We ran HSE06 on a neutral Nb vacancy (site 2 of 2) in MgZrNb₂O₈ (space group No. 3) (48-atom cell, from the pure elements) and found that its defect formation energy is 18.34 eV.
When neutral Sr on the Zn site (4-fold site) in Sr₂Zn₃SnGe₄ (space group No. 115) (30-atom cell, from the pure elements) is calculated with GAM (remark: doubtful: it includes the strain energy of another functional's geometry), the defect formation energy is 1.04 eV.
We ran PET-OMAD-S (machine-learned potential) on a neutral Se vacancy in Ta₃WS₆Se₂ (space group No. 44) (24-atom cell, from the pure elements) (remark: doubtful: it includes the strain energy of another functional's geometry) and found that its defect formation energy is 2.63 eV.
We ran LDA on neutral Sn on the Ca site (8-fold site) in Ca₂SnS₄ (space group No. 40) (28-atom cell, from the pure elements) and found that its defect formation energy is 3.94 eV.
We ran GGA-PBEsol on a neutral O interstitial defect in Mn₅Co₆Si (space group No. 71) (24-atom cell, from the pure elements) and found that its defect formation energy is 0.30 eV.
When a neutral Sr vacancy in SrMg₂PtIn (space group No. 107) (25-atom cell, from the pure elements) is calculated with HSE06 (remark: doubtful: it includes the strain energy of another functional's geometry), the defect formation energy is 1.84 eV.
When a neutral Co vacancy in CoPdSi4 (space group R-3m) (24-atom cell, from the pure elements) is calculated with OFR2 (remark: doubtful: it includes the strain energy of another functional's geometry), the defect formation energy is 2.97 eV.
When a neutral Ar interstitial defect in InGa₃Al₂N₆ (space group No. 156) (36-atom cell, from the pure elements) is calculated with r²SCAN, the defect formation energy is 7.24 eV.
When a neutral Sr vacancy in SrAu3Ge (space group C2/m) (30-atom cell, from the pure elements) is calculated with GGA-PBEsol, the defect formation energy is 3.43 eV.
We ran r²SCAN+D3(BJ) on a neutral S vacancy (site 5 of 7) in Mo4S7Se (space group P3m1) (36-atom cell, from the pure elements) and found that its defect formation energy is 3.35 eV.
We ran MS1 on a neutral Se vacancy (next to 3 Cu and 1 Ti) in TiCu6GeSe8 (space group I-4m2) (32-atom cell, from the pure elements) (remark: doubtful: it includes the strain energy of another functional's geometry) and found that its defect formation energy is 2.02 eV.
We ran BEEF-vdW on a neutral S vacancy (next to 1 Mn) in MnTe₂S₆ (space group No. 12) (27-atom cell, from the pure elements) (remark: doubtful: it includes the strain energy of another functional's geometry) and found that its defect formation energy is 0.73 eV.
We ran mBEEF on a neutral Ta-on-V antisite in Ta2V3W (space group R-3m) (24-atom cell, from the pure elements) (remark: doubtful: it includes the strain energy of another functional's geometry) and found that its defect formation energy is 0.38 eV.
When a neutral Pt vacancy (site 1 of 4) in Mg2Pt9Sn (space group P4/mmm) (24-atom cell, from the pure elements) is calculated with HSE06 (remark: doubtful: it includes the strain energy of another functional's geometry), the defect formation energy is 1.20 eV.
When neutral Ge on the Ti site (8-fold site) in ordered Zr₂.₅Ti₂.₅Ge₃ (space group No. 38) (32-atom cell, from the pure elements) is calculated with PET-OMat-S (machine-learned potential), the defect formation energy is 1.88 eV.
When a neutral O vacancy (site 4 of 4) in ordered Mg₀.₁₂₅Cd₀.₁₂₅Zn₀.₇₅O (space group No. 156) (32-atom cell, from the pure elements) is calculated with GGA-PBEsol, the defect formation energy is 3.31 eV.
When a neutral Mg vacancy (site 1 of 3) in ordered Mg₀.₅Cd₀.₅S (space group No. 156) (48-atom cell, from the pure elements) is calculated with r²SCAN, the defect formation energy is 6.34 eV.
When a neutral Cu interstitial defect in In₅N₂PAs₂ (space group No. 8) (30-atom cell, from the pure elements) is calculated with OFR2 (remark: doubtful: it includes the strain energy of another functional's geometry), the defect formation energy is 0.63 eV.
We ran MACE-MPA-0 (machine-learned potential) on a neutral O vacancy in CeZnPO (space group R-3m) (32-atom cell, from the pure elements) and found that its defect formation energy is 6.12 eV.
We ran r²SCAN on a neutral C vacancy (next to 4 Hf and 2 Mo) in Hf2Mo2C3 (space group P-1) (35-atom cell, from the pure elements) and found that its defect formation energy is 1.77 eV.
We ran GGA-PBEsol on a neutral Al vacancy (8-fold site) in Ti₂CoCuAl₄ (space group No. 166) (32-atom cell, from the pure elements) and found that its defect formation energy is -0.69 eV.
We ran AM05 on a neutral Pt vacancy (site 2 of 3) in Pt5Cu3 (space group R-3m) (32-atom cell, Cu-rich) (remark: doubtful: it includes the strain energy of another functional's geometry) and found that its defect formation energy is 1.59 eV.
We ran r²SCAN+D3(BJ) on a neutral Cu-on-Mg antisite in KMgCuS2 (space group P2/c) (40-atom cell, from the pure elements) (remark: doubtful: it includes the strain energy of another functional's geometry) and found that its defect formation energy is 3.10 eV.
When a neutral Al vacancy in La₆YAl (space group No. 123) (32-atom cell, from the pure elements) is calculated with SevenNet-l3i5 (machine-learned potential), the defect formation energy is 1.10 eV.
When a neutral W vacancy in WO₃ (tungsten trioxide) (space group No. 193) (24-atom cell, O-rich) is calculated with GGA-PBEsol, the defect formation energy is 4.70 eV.
We ran GGA-PBEsol on a neutral Te vacancy (next to 1 Ca, 3 Pb and 2 Sr) in SrCaPb2Te4 (space group P2/m) (32-atom cell, from the pure elements) and found that its defect formation energy is 2.75 eV.
We ran LDA on a neutral K vacancy in ordered Cs₂.₅K₀.₅Bi (space group No. 187) (32-atom cell, from the pure elements) (remark: doubtful: it includes the strain energy of another functional's geometry) and found that its defect formation energy is 1.42 eV.
When neutral Ga on the Ni site (site 1 of 3) in Y₂Ni₄Ga₃Si (space group No. 115) (30-atom cell, from the pure elements) is calculated with r²SCAN, the defect formation energy is -0.13 eV.
We ran LDA on a neutral Te vacancy in Y₁₀In₃Te₃ (space group No. 189) (32-atom cell, from the pure elements) (remark: doubtful: it includes the strain energy of another functional's geometry) and found that its defect formation energy is 4.52 eV.
When a neutral native Na interstitial in NaSrVF₆ (space group No. 149) (27-atom cell, from the pure elements) is calculated with GGA-PBEsol, the defect formation energy is -0.70 eV.
We ran rVV10 on a neutral S vacancy (site 1 of 2) in AuSbS₂ (space group No. 2) (32-atom cell, from the pure elements) and found that its defect formation energy is 1.36 eV.
When a neutral Ge vacancy in Ba₃Ge₂Si₂ (space group No. 71) (35-atom cell, from the pure elements) is calculated with PET-OMAD-S (machine-learned potential), the defect formation energy is 1.42 eV.